crystal	symmetry	theory	formation energy from the elements [eV/atom]
ordered ZrIn<sub>0.5</sub>Al<sub>0.125</sub>Ga<sub>0.375</sub>	I4/mmm	PET-MAD-S 1.6 (machine-learned potential)	-0.50